Compound, System, Functional, Remark, Result
amorphous Si3N4 bearing 4.3 fluorine atoms and 4.3 NH groups per square nanometer, "tetrakis(dimethylamido)hafnium adsorbed, slab cell with a surface area of 1.16 nm²", r²SCAN+rVV10, one patch of a glass that a learned potential made; the slab has a lower form, minimum N(molecule)–Si(surface) distance 1.96 Å; minimum Hf(molecule)–N(surface) distance 2.38 Å; maximum fractional increase in the molecule's Hf-N bond length upon adsorption 13 %; total Bader charge of the adsorbed molecule 0.04 e
"SiOCH model surface of methylated a-SiO2 (2.8 Si-CH3/nm², 1.4 OH/nm²)", "NH3 adsorbed on a full inhibitor layer of acetic acid (bound by AcOH + OH* → C2H3O2* + H2O; 0.7 per nm²), slab cell with a surface area of 1.45 nm²", r²SCAN+rVV10, one patch of a glass that a learned potential made; the slab may have a lower form, minimum N(molecule)–Si(surface) distance 2.01 Å; minimum H(molecule)–O(surface) distance 1.94 Å; total Bader charge of the adsorbed molecule 0.04 e
"bare NiSi(010), in the setting Pnma, whose b is the shortest axis", "(dimethylamino)trimethylsilane adsorbed, 1.13 nm² cell", r²SCAN+rVV10, the slab has a lower form, minimum N(molecule)–Si(surface) distance 2.02 Å; maximum fractional increase in the molecule's Si-N bond length upon adsorption 7 %; total Bader charge of the adsorbed molecule -0.09 e